DFT results

formula	space group	system	functional	remark	substitution energy [eV]
Pt4S3Te5	P3m1	I substituting for Te (site 2 of 5), 1 in 20	HSE06+D3(BJ)	doubtful: it relaxed to a cell whose proportions differ from the given one's by over 8%	0.9
Al3CaGe	P1, no. 1	yttrium-for-calcium substitution, 1 in 5	r2SCAN	doubtful: it includes the strain energy of another functional's geometry	-0.1